{"compound": "cristobalite-type GeO2", "space_group": "P4_12_12", "method": "DFT-HSE06", "mass density [g/cm^3]": 3.710, "average nearest-neighbor distance [Å]": 1.736, "length of lattice vector a [Å]": 5.097, "c lattice constant [Å]": 7.211, "Ge–neighbour distance averaged over the 4 closest atoms [Å]": 1.737, "observed": "a = 4.99, c = 7.06 Å (α-cristobalite type); GeO2 (tetragonal, P42/mnm): density = 6.24 g/cm³"}
{"compound": "AuCu4", "space_group": "I4/mmm", "method": "EAM (force field)", "remark": "doubtful: it relaxed to a cell whose proportions differ from the given one's by over 8%", "atomic volume [Å3/atom]": 12.6}
{"compound": "(0001) Pd3In surface", "space_group": "P6_3/mmc", "system": "9.1 Å thick", "method": "HSE12", "remark": "doubtful: it includes the strain energy of another functional's geometry", "surface energy γ [J m-2]": 1.27}
{"compound": "CdMn2Br6", "space_group": "P-31m", "method": "LAK", "remark": "doubtful: it includes the strain energy of another functional's geometry", "enthalpy of formation [eV per atom]": -1.39}